Crystal	Case	Functional	Remark	Result
transfer of H from adsorbed Mo(N(CH3)2)4 to the surface, giving Mo(CH3NCH2)(N(CH3)2)3* and H*, on Mo(110) carrying 9.1 CO per nm²	periodic surface cell of 1.75 square nanometres	r²SCAN+rVV10//rev-vdW-DF2	the same calculation in rev-vdW-DF2 missed its lab check on clean surfaces' barriers	forward barrier Ea,fwd, referenced to the adsorbed reactant 0.31 eV
loss of H from cyclo[CH2CH2CHCHCH](a) to yield CpH(a) + H(a) on Ni2Al3 (Al-terminated (10-11) surface)	-	optB88-vdW//rev-vdW-DF2	the same calculation in rev-vdW-DF2 missed its lab check	forward barrier Ea,fwd, referenced to the adsorbed reactant 1.11 eV
reaction Cu(CH3)* → Cu* + CH3* on Al/Cu-terminated η2-CuAl(001) (axes b < c < a)	-	r²SCAN+rVV10//rev-vdW-DF2	the same calculation in rev-vdW-DF2 missed its lab check	forward barrier Ea,fwd, referenced to the adsorbed reactant 0.79 eV
surface step Rh(acac)(CO)2* → Rh(CO)2* + acac* on the rhodium (211) surface predosed with 11.2 H per nm²	1.78 nm² cell, acac: acetylacetonate	r²SCAN+rVV10//rev-vdW-DF2	the same calculation in rev-vdW-DF2 missed its lab check on clean surfaces' barriers; the slab's lower magnetic state isn't used	forward barrier Ea,fwd, referenced to the adsorbed reactant 0.36 eV; transition-state energy referenced to the vapour-phase reactant -3.39 eV; ΔEa,app (covered − clean), with gas-phase reference states 1.04 eV